Crystal  System  Functional  Remark  Result
the first transition state in the aqueous cleavage of the Si-Si bond of SiF3-SiH3 (a cluster model of silicon) by HF with H3O⁺  3 further explicit waters, etchant at 1 mol/L, its parts already together, associative path; at this point: Si-F forms and H transfer  B3LYP-D4/C-PCM  -  Si-Si bond distance (bond to the leaving group) 2.331 Å; magnitude of the imaginary vibrational frequency 129 1/cm; incipient Si–F bond length 2.264 Å; entering group–reaction centre–leaving group angle 78 °
InP  O_P–Si_In center, charge 0, Cs symmetry, local vibrational mode: the 4th highest of 8  DFT (r2SCAN)  may lie within the host's longitudinal optical band  kinetic energy distribution (KED) fraction for the Si atom in the defect 0.28; squared amplitude of the normalised mass-weighted eigenvector on a P atom 2.30 Å from the defect Si, larger of 2 such values 0.20; kinetic energy fraction of the mode localized on the smaller contributor of the 2 P neighbors at 2.30 Å from the defect Si 0.19; kinetic energy distribution (KED) fraction for the O atom in the defect 0.11; kinetic energy distribution (KED) fraction for one phosphorus atom 2.40 Å from the defect's silicon 0.09; angular deviation from ⟨111⟩ of the motion of the silicon atom in the defect 3 °